Simulation summary

## Ba3Sc2O5S (space group P4/mmm)
DFT-r2SCAN results
mean Bader basin volume (Ba): 23.7 Å³
mean Bader basin volume (Sc): 9.0 Å³
mean Bader basin volume (O): 14.5 Å³
mean Bader basin volume (S): 34.9 Å³

## Ca2Y2Pt3 (space group R-3m)
DFT-r2SCAN results
mean Bader basin volume (Ca): 15.3 Å³
mean Bader basin volume (Y): 15.5 Å³
mean Bader basin volume (Pt): 34.7 Å³